DFT results

HfFeRhIn [No. 216] by GGA-PBEsol => electronic DOS in a window of about ±0.4 eV centered on the Fermi energy 0.438 states/eV per atom
MgVGaO4 [No. 74] by BEEF-vdW => electronic DOS in a window of about ±0.4 eV centered on the Fermi energy 0.346 states/eV per atom, near-EF spin polarization 98.48 %, maximum local spin moment 1.811 μB
TaNb3N4 [P21/m] by r²SCAN => electronic DOS in a window of about ±0.4 eV centered on the Fermi energy 0.312 states/eV per atom
BaLa5S8 [No. 82] by TM => electronic DOS in a window of about ±0.4 eV centered on the Fermi energy 0.572 states/eV per atom